Compound, Symmetry, System, Theory, Result
cubic HfCo3, No. 221, on the lattice of HfIr3, r2SCAN+SOC, electronic DOS in a window of about ±0.2 eV centered on the Fermi energy 0.721 states/eV per atom; maximum spin magnetic moment on a single atom 1.331 μB; maximum absolute site-resolved orbital moment m_orb 0.069 μB
tetragonal Ca4Zn, No. 139, -, DFT (r2SCAN), ΔHf -0.09 eV per atom